{"compound": "porous carbon-doped oxide (SiCOH) with a methyl-to-silicon ratio of 2:3 (Si₂₇C₁₈O₄₅H₅₄ supercell)", "system": "one He atom, at one cell's bottleneck, centred 3.19 Å from the nearest atom of the undisturbed glass, closest contact He to H 3.22 Å", "method": "r2SCAN on r2SCAN+rVV10 geometries", "remark": "not checked against measurements; the glass is a bond-switching model", "overall permeation barrier along the optimal minimum-energy path (MEP) through the glass, referenced to the isolated gas species [eV]": 0.00, "percolation barrier for diffusion through the glass, measured from the deepest site [eV]": 0.00}
{"compound": "amorphous SiO2", "system": "one CO2 molecule", "method": "rev-vdW-DF2 on r2SCAN+rVV10 geometries", "remark": "not checked against measurements; a learned potential made the glass", "median activation energy of permeability for 5 model cells (peak of the lowest-barrier path across the glass, gas-phase reference) [eV]": 0.77, "migration barrier from the lowest-energy site to the highest saddle point on the most favorable path through the glass, median across 5 simulation cells [eV]": 1.14}